Ti on Ge's site in alpha-quartz GeO2 (P3121) (charge +1, spin 1/2, about C1 symmetry, nucleus: Ge with 4 O at 1.73 to 1.76 Å, 4.36 Å from the atom with the most spin) was studied in r2SCAN on HSE06 geometries (remark: a lower, rearranged state exists), where its CQ(⁷³Ge) equals -15.6 MHz and its net spin within the atom's Voronoi cell equals -0.001 electrons.